{"formula": "monoclinic ZrO2", "sg": "P21/c", "case": "C on O's site, charge -2, on the O site with 4 Zr at 2.15 to 2.27 Å, atom: C with 4 Zr at 2.12 to 2.17 Å and 3 O at 2.64 to 2.73 Å, part of the defect", "xc": "HSE06 ΔSCF on r2SCAN geometries", "remark": "such values missed their lab check", "C 1s XPS chemical shift vs. interstitial C (q = +4) [eV]": -12.50}
{"formula": "the reaction SiClN(CH3)2* → N(CH3)2* + SiCl* on C54-TiSi2(111)", "xc": "non-spin-polarized r2SCAN+rVV10//rev-vdW-DF2 in VASP", "remark": "the same calculation in rev-vdW-DF2 missed its lab check; these minima needn't be the lowest", "Ea,fwd (from the adjacent pre-TS minimum) [eV]": 0.002, "ETS − E(local minimum just after the TS) [eV]": 0.726}
{"formula": "amorphous MgAl2O4", "case": "reaction Al-O + H2O → Al-OH + H-O of one molecule with one Al-O bond, at one 1.82 Å bond picked as typical, with the attacked Al bonded to 5 O, and the leaving O to 2 Al and 1 Mg at angles of 98° and 116° to the bond", "xc": "rev-vdW-DF2 on r2SCAN+rVV10 geometries", "remark": "the same calculation in r2SCAN+rVV10 missed its lab check on reaction energies; a learned potential made the glass; other bonds change too; the search is unsure in glasses with a metal; the molecule falls apart with no barrier; includes a lasting rearrangement of the glass", "ΔEr with respect to the isolated gas molecule and the empty glass host (exothermic if < 0) [eV]": 0.46}
{"formula": "(Gd, Ta) co-doped monoclinic Hf0.5Zr0.5O2 (P21/c) with 3.12% Gd and 3.12% Ta on the cation sites", "case": "cell and ions relaxed to zero stress, single Hf15Zr15GdTaO64 SQS cell", "xc": "r2SCAN+rVV10", "remark": "not checked against measurements", "bulk modulus (Voigt–Reuss–Hill average) [GPa]": 174, "GH [GPa]": 97}
{"formula": "two-atom system of uncharged N and In in free space", "case": "lowest potential curve found, separated-atom asymptote set to zero", "xc": "scalar-relativistic r2SCAN", "remark": "not checked against measurements", "interaction energy ΔE_int at 1 Å [eV]": 52.29, "interaction energy ΔE_int at 1.1 Å [eV]": 32.41, "interaction energy ΔE_int at 1.2 Å [eV]": 19.67, "interaction energy ΔE_int at 1.3 Å [eV]": 11.49, "interaction energy ΔE_int at 1.4 Å [eV]": 6.290, "interaction energy ΔE_int at 1.5 Å [eV]": 3.088}
{"formula": "orthorhombic Ru2Si", "sg": "Pnma, orthorhombic", "xc": "r2SCAN + Boltzmann transport", "remark": "this method missed its lab check; the mean free path is too short for Boltzmann transport to be reliable", "ρph along the a axis at 295 K [μΩ·cm]": 57.5, "ρph along the b axis at 295 K [μΩ·cm]": 25.9, "electron-phonon resistivity at 295 K along [001] [μΩ·cm]": 46.3, "phonon-limited electrical resistivity at 295 K, averaged over directions [μΩ·cm]": 38.7}
{"formula": "monoclinic gallium(III) oxide", "case": "Cr_Ga, charge +1, spin 1, on the Ga site with 6 O at a mean 2.00 Å, about Cs symmetry, nucleus: O with 2 Ga at 1.86 to 2.01 Å and 1 Cr at 1.88 Å, 1.88 Å from the atom with the most spin, mean of 2 alike", "xc": "hybrid DFT (HSE06)", "spin-up minus spin-down p occupation in the atom's PAW sphere [electrons]": -0.009}
{"formula": "InGaZnO4", "sg": "P2/m", "case": "N on O's site, Ga and Zn ordered in rows, charge 0, spin 1/2, on the O site with 2 Ga and 2 Zn at a mean 2.03 Å, about Cs symmetry, nucleus: Ga with 4 O at 1.87 to 2.20 Å and 1 N at 1.92 Å, 1.92 Å from the atom with the most spin, mean of 2 alike", "xc": "hybrid DFT (HSE06)", "∫(ρ↑ − ρ↓) dV over the atom's Voronoi cell [electrons]": -0.007, "site-projected net spin of s character (PAW sphere) [electrons]": -0.007, "spin-up minus spin-down p occupation in the atom's PAW sphere [electrons]": -0.009, "d-projected spin magnetization within the atom's PAW sphere [electrons]": 0.004}